First-principles data

With HSE06, we obtain for SnSi3Ge4 (Amm2) (-1.2% uniaxial strain along [010]) a calculated energy band gap of 0.68 eV.
Calculations on beta-Si3N4 ((11-20) biaxial strain, ε∥ = +2.25%, ε⊥ = 0) with PBEsol yield an average nearest-neighbor distance of 1.758 Å, a minimum distance from Si to its nearest neighbors of 1.753 Å and a d_max from Si to its first coordination shell of 1.775 Å.